First-principles data

compound & symmetry & case & method & remark & surface energy σ [J m-2] \\
\hline
Rh1 Ru1 Zr4(110) slab & No. 123 & d$_{slab}$ = 9.3 Å & r2SCAN+rVV10 & - & 2.02 \\
Al1 Pt8(100) slab & No. 139 & d$_{slab}$ = 16.5 Å & HSEsol & doubtful: it includes the strain energy of another functional's geometry & 2.48 \\
Ge4 Se2 Sn1 Te3(11$\bar{2}$0) slab & No. 160 & d$_{slab}$ = 4.1 Å & MS-PBEl & doubtful: it includes the strain energy of another functional's geometry & 0.14 \\
Ag1 Cs1 K1 Sb1(110) slab & No. 40 & d$_{slab}$ = 7.7 Å & HISS & doubtful: it includes the strain energy of another functional's geometry & 0.42 \\
SrPdZnGa2 & I-4m2 & (100) surface, 8.7 Å film & DFT-PBEsol & - & 0.97 \\
cadmium orthosilicate(001) slab & No. 70 & d$_{slab}$ = 14.8 Å & LDA (VWN) & doubtful: it includes the strain energy of another functional's geometry & 1.06 \\
Ni1 Ru6 Ta5(001) slab & No. 71 & d$_{slab}$ = 6.4 Å & SevenNet-l3i5 (machine-learned potential) & - & 2.02 \\
Ga1 Hf1 Sc2(110) slab & No. 123 & d$_{slab}$ = 9.0 Å & MS-PBEl & doubtful: it includes the strain energy of another functional's geometry & 1.32 \\
Br1 I2 La1(001) slab & No. 11 & d$_{slab}$ = 15.0 Å & SOGGA & doubtful: it includes the strain energy of another functional's geometry & 0.08 \\
RaSb2O6 & P-31m & (10-11) surface, 11.0 Å film & DFT-r2SCAN & doubtful: the cell isn't fully relaxed & 0.83 \\
Hf1 Ni1 Ru1 Si2(100) slab & No. 119 & d$_{slab}$ = 3.8 Å & DFT (LDA) & doubtful: it includes the strain energy of another functional's geometry & 2.30 \\
In1 Pd2 Si1 Sr1(100) slab & No. 129 & d$_{slab}$ = 4.3 Å & DFT-HSE06 & doubtful: it includes the strain energy of another functional's geometry & 0.86 \\
Nb1 Rh1(010) slab & No. 11 & d$_{slab}$ = 11.4 Å & optPBE-vdW & doubtful: it includes the strain energy of another functional's geometry & 2.35 \\
Bi1 Ir1 O4(001) slab & No. 14 & d$_{slab}$ = 7.3 Å & MACE-MPA-0 (machine-learned potential) & - & 0.59 \\
Ir1 Np1 Sn1(10$\bar{1}$0) slab & No. 189 & d$_{slab}$ = 19.0 Å & DFT-PBEsol & - & 1.52 \\
MgS2 & Pa-3 & (001) surface, 15.2 Å film & DFT-r2SCAN & - & 0.48 \\
Ba4 In1 Mg1(110) slab & No. 123 & d$_{slab}$ = 9.0 Å & HSEsol+SOC & doubtful: it includes the strain energy of another functional's geometry & 0.42 \\
Ga1 Ir2 W1(110) slab & No. 123 & d$_{slab}$ = 4.0 Å & HSEsol+SOC & doubtful: it includes the strain energy of another functional's geometry & 2.99 \\
MgVO3 & Cmcm & (010) surface, 20.3 Å film & DFT-r2SCAN & - & 0.88 \\
B2 thorium monoselenide(110) slab & - & d$_{slab}$ = 15.3 Å & PET-MAD-S 1.6 (machine-learned potential) & - & 0.79 \\
cubic magnesium peroxide(110) slab & - & d$_{slab}$ = 6.8 Å & PET-MAD-S 1.6 (machine-learned potential) & - & 2.01 \\
As1 Ga3 In1 N3(010) slab & No. 8 & d$_{slab}$ = 7.0 Å & DFT-PBEsol & - & 0.51 \\
RhCo3Ni2 & P3m1 & (11-20) surface, 7.6 Å film & vdW-DF-C09 & doubtful: it includes the strain energy of another functional's geometry & 3.16 \\
Br2 Cl4 Rb2 Ti1(100) slab & No. 139 & d$_{slab}$ = 3.6 Å & PET-OMat-S (machine-learned potential) & - & 0.08 \\